DFT (r2SCAN) run on La3Y2Ir2 (space group C2/m) finished: D(EF) = 0.83 per eV per atom
DFT (r2SCAN) run on Cu3NiSe4 (space group P-43m, cubic) finished: D(EF) = 0.79 per eV per atom
DFT (r2SCAN) run on Sc5TiIn2 (space group Amm2, orthorhombic) finished: D(EF) = 0.44 per eV per atom
DFT (r2SCAN) run on Y3Pd2Zn9 (space group Immm, orthorhombic) finished: D(EF) = 0.49 per eV per atom
DFT (r2SCAN) run on NdIrGe (space group Pnma, orthorhombic) finished: D(EF) = 0.56 per eV per atom
DFT (r2SCAN) run on Cu3Ag2In8 (space group Cmmm, orthorhombic) finished: D(EF) = 0.32 per eV per atom
DFT (r2SCAN) run on Y4Nb2Zn3C3 (space group C2/c) finished: D(EF) = 0.50 per eV per atom
DFT (r2SCAN) run on Zn3In2Ga4 (space group Fmmm, orthorhombic) finished: D(EF) = 0.34 per eV per atom
DFT (r2SCAN) run on Pd5SiBi (space group P4/mmm, tetragonal) finished: D(EF) = 0.38 per eV per atom
r2SCAN+rVV10 run on NiS2 (space group P21/c) finished: D(EF) = 0.046 per eV per atom
DFT (r2SCAN) run on TiGeSb (space group P4/nmm) finished: D(EF) = 0.41 per eV per atom
r2SCAN+rVV10 run on Mn2GeTe4 (space group Pnma, orthorhombic) finished: D(EF) = 0.11 per eV per atom
DFT (r2SCAN) run on LaRuGeF (space group P4/nmm, tetragonal) finished: D(EF) = 0.28 per eV per atom
DFT (r2SCAN) run on MnPd5Cu4 (space group P4/mmm, tetragonal) finished: D(EF) = 0.33 per eV per atom
DFT (r2SCAN) run on LaYbZn2 (space group Fm-3m, cubic) finished: D(EF) = 0.83 per eV per atom
DFT (r2SCAN) run on Mg2Ag8Sn (space group C2/m, monoclinic) finished: D(EF) = 0.26 per eV per atom
DFT (r2SCAN) run on Ce2Ni2Zn (space group Immm, orthorhombic) finished: D(EF) = 1.27 per eV per atom
DFT (r2SCAN) run on Sr3Ag2Al4 (space group C2/m, monoclinic) finished: D(EF) = 0.50 per eV per atom
DFT (r2SCAN) run on La2PtSn2 (space group C2/m, monoclinic) finished: D(EF) = 0.63 per eV per atom
DFT (r2SCAN) run on Ce3CBi (space group Pm-3m) finished: D(EF) = 1.44 per eV per atom
DFT (r2SCAN) run on NbPd4Cu (space group C2/m, monoclinic) finished: D(EF) = 0.48 per eV per atom
DFT (r2SCAN) run on Sc2Fe3Si5 (space group P4/mnc, tetragonal) finished: D(EF) = 0.36 per eV per atom
r2SCAN+rVV10 run on Ni5SnTe2 (space group I4/mmm) finished: D(EF) = 0.47 per eV per atom
DFT (r2SCAN) run on TaNb5Ru2 (space group I4/mmm) finished: D(EF) = 0.46 per eV per atom
r2SCAN+rVV10 run on SnBi (space group Fmmm, orthorhombic) finished: D(EF) = 0.46 per eV per atom
DFT (r2SCAN) run on La2PdCu3Sb4 (space group P-4m2, tetragonal) finished: D(EF) = 0.21 per eV per atom
DFT (r2SCAN) run on Sc6GaTe3S2 (space group C2/m, monoclinic) finished: D(EF) = 0.48 per eV per atom
DFT (r2SCAN) run on TiTa2Mn3 (space group P4/mmm) finished: D(EF) = 0.46 per eV per atom
DFT (r2SCAN) run on YNbCo4B4 (space group P4/mmm) finished: D(EF) = 0.59 per eV per atom
DFT (r2SCAN) run on Ti3GaH (space group Pm-3m, cubic) finished: D(EF) = 0.77 per eV per atom
DFT (r2SCAN) run on CaLaAg2 (space group Fm-3m, cubic) finished: D(EF) = 0.79 per eV per atom
DFT (r2SCAN) run on TiTa2S4 (space group C2/m) finished: D(EF) = 0.42 per eV per atom